{"formula": "H-terminated Si(100)-(2×1), one H per surface dimer atom", "case": "HfCl4 adsorbed on a full inhibitor layer of butylphosphonic acid (bound by BuPO3H2 + H* → PC4H10O3* + H2; 5.1 per nm²), less one molecule per cell,, surface cell area 1.18 nm²", "xc": "r2SCAN+rVV10", "minimum interatomic distance between Hf of the adsorbed molecule and O of the inhibitor layer [angstrom]": 2.20, "Δz of the precursor's Hf from the undisturbed layer's top heavy atom, positive above it [angstrom]": -2.1}
{"formula": "a-HfO₂ (6.7 OH/nm²)", "case": "tetrakis(ethylmethylamido)hafnium adsorbed on a full inhibitor layer of acetic acid (bound by AcOH + OH* → C2H3O2* + H2O; 6.7 per nm²), less one molecule per cell,, surface cell area 1.19 nm²", "xc": "r2SCAN+rVV10", "remark": "crowded by its periodic images; one patch of a glass that a learned potential made", "minimum interatomic distance between Hf of the adsorbed molecule and O of the inhibitor layer [angstrom]": 2.29, "Δz of the precursor's Hf from the undisturbed layer's top heavy atom, positive above it [angstrom]": 1.5, "Bader net charge of the adsorbate [e]": -0.01}